Calculated properties

Formula, System, Method, TiF₄ center-of-mass kinetic energy along the surface normal at 15.37 fs [eV], TiF₄ center-of-mass kinetic energy along the surface normal at 32.11 fs [eV], TiF₄ center-of-mass kinetic energy along the surface normal at 51.76 fs [eV], TiF₄ center-of-mass kinetic energy along the surface normal at 74.22 fs [eV], TiF₄ center-of-mass kinetic energy along the surface normal at 96.67 fs [eV], TiF₄ center-of-mass kinetic energy along the surface normal at 120.72 fs [eV]
clean TiN(100) after replacing N with 3 F at 2.8 nm⁻², "recoil ejection of TiF4 from the surface, kick along the outward normal to the group TiF4 as a whole with ligands that it shared with its neighbours, which has 1 Ti-N and 4 F-Ti bonds to the surface and whose Ti lies 0.20 Å below the highest atom, 0.71 nm² cell at 0 K, one trajectory after a recoil of 9.062 eV", r2SCAN molecular dynamics, 6.63, 4.84, 3.81, 3.11, 2.76, 2.59